{"formula": "Si(110), with one H on each top Si atom", "case": "etch step (*Si)(*SiH)2SiF + HF(g) + H2O(g) → (*SiH)2SiF2 + *SiH + H2O(g) (HF breaking the Si-Si back bond, with H2O as the proton's relay), 1.25 nm² cell", "xc": "rev-vdW-DF2//r²SCAN+rVV10", "remark": "not checked against measurements", "energy change on co-adsorbing the two unreacted molecules (negative means bound) [eV]": -0.79, "reaction energy ΔEr (free reactants → free products) [eV]": -0.89, "energy of reaction from infinitely separated reactants to surface-bound products prior to desorption [eV]": -1.11, "desorption energy E_des of the volatile product [eV]": 0.22}
{"formula": "amorphous In-Ga-Zn oxide (In:Ga:Zn = 4:2:3)", "case": "O atom (bonded to 1 In and 2 Ga; 3.75 Å from the defect) at an O vacancy holding one H (charge +1; as H on metal; the missing O was bonded to 3 In; nearest metals In at 2.0 Å, In at 2.2 Å, In at 2.2 Å, Ga at 3.0 Å and Zn at 3.1 Å)", "xc": "DFT (r2SCAN)", "remark": "such values missed their lab check; a learned potential made the glass", "¹⁷O C_Q [MHz]": 4.68, "η (EFG)": 0.39}
{"formula": "the gas-phase reaction SnH3F → SnH2F + H", "xc": "ωB97M(2)//PBE0-D3(BJ)", "bond-breaking enthalpy at 298 K [kJ/mol]": 316.4}
{"formula": "polar orthorhombic (Pca21) HfO2 with Mg on 3.12% of the cation sites and compensating vacancies on 1.56% of the O sites", "case": "stress-free, one quasi-random Hf31MgO63 cell, uniform polarization reversal with oxygen crossing the cation planes, through Pbcm", "xc": "r²SCAN+rVV10", "remark": "not checked against measurements", "ΔEsw (switching barrier) [meV per formula unit]": 160.2, "energy of the switched state referenced to the as-built state, dopants staying on the same sites [meV per formula unit]": 0.0, "Ps along c (ΔP/2) [μC cm⁻²]": 66.7}